Calculations on a surface Ru atom (bonded to 9 Ru, and to F of the adsorbate; level with the adsorbate-free surface's top heavy atom) beside intact adsorbed SiMe3F on clean Ru(0001) (coverage 0.99 per nm²) with RPBE ΔSCF on r²SCAN+rVV10 geometries (remark: its lab check passed, but had no case like this; at best metastable, as a reacted form is lower) yield a Ru 3d5/2 binding energy (referenced to the Fermi level, calibrated to one measured line) of 279.73 eV and a Ru 3d5/2 core-level shift with respect to the substrate line of -0.27 eV.